Computed values

crystal, symmetry, case, theory, result, lab value
ZrPCl, P3m1, under +2.4% of biaxial strain in the (0001) plane, B3LYP, calculated widest gap near the Fermi level 2.979 eV; calculated gap between filled and empty levels 2.979 eV, -
hawleyite (CdS), -, "(110)-oriented surface, 10.3 Å thick film", PBE, electron affinity 4.33 eV, CdS (P63mc): electron affinity = 4.5 eV
(010) InTe surface, No. 12, 4.4 Å thick film, SevenNet-0 (machine-learned potential), surface energy -0.01 J/m2, -
(010) IrTiSi₂ surface, No. 26, 4.7 Å thick film, PET-OMat-S (machine-learned potential), surface energy 1.37 J/m2, -